DFT results

Task: estimate the r2SCAN+U+rVV10 result for Cs2NiAuBr6 (I4/mmm).
Answer: absolute local spin moment on Ni including SOC 1.49 Bohr magnetons and absolute local spin moment on Au including SOC 0.27 Bohr magnetons

Task: estimate the r²SCAN result for the Sc-Mg-Ru-Ga compound ScMgRu$_4$Ga$_2$ (P4/mmm).
Answer: λ$_{dip}$ (reflectance) 570 nm and dip reflectance 35 %

Q: What does r²SCAN give for Pt4Zn3In (I4/mmm)?
A: The average Pt Bader charge is -0.72 e, the average Zn Bader charge is 0.65 e and the average In Bader charge is 0.94 e.

Q: What does r²SCAN give for YInWO6 (P42nm)?
A: The atomic volume is 13 A^3/atom.